Within HSE06, MoTa₄ (space group R3̄m, rhombohedral) (remark: without LO-TO splitting) is found to have a highest zone-center phonon frequency of 221 cm⁻¹.
Pb₃SnIr₂ (space group Pn3̄m, cubic) was studied in GAM (remark: doubtful: the k-mesh, or the interpolation on it, may be too coarse; without LO-TO splitting), where its highest zone-center phonon frequency equals 120 cm⁻¹.
Within HSE12s, InCu₂ (space group C2/c, monoclinic) (remark: without LO-TO splitting) is found to have a highest zone-center phonon frequency of 197 cm⁻¹.
Within r2SCAN, LuBaO₆I (space group P312, trigonal) ((0001) in-plane biaxial strain of +3%, no out-of-plane cell relaxation) (remark: without LO-TO splitting) is found to have a highest zone-center phonon frequency of 660 cm⁻¹.